| compound | space group | method | volume [Å³ per atom] |
|---|---|---|---|
| Co2PtAl3 | P2/m | DFT (PBEsol) | 12.3 |